Computed values

Within HSE, ordered YTe0.5Se0.5 [P4mm] (at the lattice parameters of In2TeSe) is found to have a calculated E_gap of 0.0 eV. Within sX-LDA, ordered Cd0.5Mg0.5S0.75Se0.25 [Pmm2] (pressurized to 2 GPa) is found to have a calculated E_gap of 2.4 eV. Within HSEsol, CuRhMo [Imm2] is found to have a calculated E_gap of 0.0 eV. Within HSE, In5PAs4 [I-4m2] (+1.2% biaxial strain in the (001) plane) is found to have a calculated E_gap of 0.4 eV. rock-salt scandium monoselenide [Fm-3m] ((001) in-plane biaxial strain of +2%, no out-of-plane cell relaxation) was studied in GW (G₀W₀@PBEsol), where its calculated E_gap equals 0.0 eV. Ag2ZnSiS2Se2 [C2] was studied in revM11, where its calculated E_gap equals 6.6 eV. Al2GaSb3 [I-4m2] (pressurized to 0.5 GPa) was studied in PBEsol+D3, where its calculated E_gap equals 0.9 eV. Within N12, CuPdMnGe2 [I-4m2] is found to have a calculated E_gap of 0.0 eV.